{"compound": "oxygen interstitial (O_i) in low-density amorphous InGaZnO4, density 5.24 g/cc", "system": "site hosting a peroxide (O₂²⁻) unit at defect charge 0, one O lying 2.14 and 2.15 Å from two In atoms, the other 2.04 Å from Zn and 2.28 Å from In", "method": "DD-PBE0", "remark": "a learned potential made the glass; not checked against measurements, and a related check on crystals missed; a single hole may be bound too weakly; one site in one model", "(0/1-) defect level below the bottom of the conduction band [eV]": 1.22, "(0/1-) defect level above the top of the valence band [eV]": 2.51}